Computed values

Compound	Symmetry	System	Theory	Remark	Defect formation energy [eV]
Cd₄Zn₃Te₇	Imm2	neutral Cd vacancy (V_Cd) (site 3 of 4), pure-element reservoirs, 28-atom supercell	DFT (PBEsol)	-	2.3
CsScHgF6	P312	neutral O interstitial, 27-atom cell, from the pure elements	DFT (r2SCAN)	-	2.3
PdSeO₃	-	neutral Se vacancy (V_Se) in a sheet, pure-element reservoirs, 40-atom supercell	MACE-MPA-0 (machine-learned potential)	doubtful: it relaxed to a cell whose proportions differ from the given one's by over 8%	3.3
Ta₅W₂	R3̄m	neutral W-on-Ta antisite (W_Ta) (next to 7 Ta and 1 W), tungsten-rich, 28 atoms/cell	DFT (r2SCAN)	-	-0.3
Ni2Zr3Ge4	C2/m	neutral Ge vacancy (3-fold site), 27-atom cell, from the pure elements	r2SCAN+SOC	doubtful: it includes the strain energy of another functional's geometry	2.6
Cd₄ZnSeTe₄	Cm	neutral Te vacancy (V_Te) (site 1 of 4), pure-element reservoirs, 30-atom supercell	DFT (LDA)	doubtful: it includes the strain energy of another functional's geometry	3.1
Sr₂Au₂PAs	P6̄m2	neutral Au vacancy (V_Au) (next to 3 P), pure-element reservoirs, 24-atom supercell	SCAN+rVV10	-	1.1
GeBrAt	P3m1	neutral At-on-Br antisite (At_Br), pure-element reservoirs, 27-atom supercell	DFT (r2SCAN)	doubtful: it includes the strain energy of another functional's geometry	0.5
ordered Sc₇Hf₀.₅Ti₀.₅	Amm2	neutral native Hf interstitial (Hfᵢ), pure-element reservoirs, 32-atom supercell	optB88-vdW	doubtful: it includes the strain energy of another functional's geometry	1.6
Ti₄Pt₄GeSi₃	R3m	neutral Pt-on-Ti antisite (Pt_Ti) (site 1 of 4), pure-element reservoirs, 36-atom supercell	DFT (PBEsol)	-	4.0
Hf₆RuAl₂	P6̄2m	neutral Ru-on-Al antisite (Ru_Al), pure-element reservoirs, 27-atom supercell	PET-MAD-S 1.6 (machine-learned potential)	-	0.5
LaPtPdAl₂	P4/nmm	neutral Pt vacancy (V_Pt), pure-element reservoirs, 30-atom supercell	DFT (r2SCAN)	-	3.5
NaNiO₆I	P312	neutral O vacancy (V_O), pure-element reservoirs, 27-atom supercell	DFT (r2SCAN)	-	2.0
Cu₄Zn₃	I4/mmm	neutral Cu-on-Zn antisite (Cu_Zn) (next to 10 Cu and 4 Zn), zinc-rich, 35 atoms/cell	hybrid DFT (HSE06)	doubtful: it includes the strain energy of another functional's geometry	0.4
TaVO₅	Pmc2₁	neutral O vacancy (Vac_O) (site 2 of 5), pure-element reservoirs, 28-atom supercell	DFT (PBEsol)	doubtful: it relaxed to a cell whose proportions differ from the given one's by over 8%	5.3
In₂Ga₅As₆Sb	Cm	neutral H interstitial (Hᵢ), pure-element reservoirs, 42-atom supercell	hybrid DFT (HSE06)	doubtful: it includes the strain energy of another functional's geometry	1.9